We ran HSE06 on r²SCAN+rVV10 geometries on a free-standing (001) film of 6 cation layers cut from tetragonal (P42/nmc) HfO2 (indexed on a 3.6 × 3.6 × 5.2 Å cell, with 1 × (O replaced by NH) on each face per 25 Å² cell) (remark: not checked against measurements; it may have no barrier to the lower form; only metastable) and found that its surface energy (mean of both faces, relative to the crystal and free NH3 and H2O at 0 K) is 1.93 J/m2, its energy relative to the bulk monoclinic (P21/c) phase and free NH3 and H2O at 0 K is 665.9 meV per cation and its energy change from the bare film (per O replaced by NH, taking up NH3 and giving off H2O, negative if favorable) is 0.959 eV.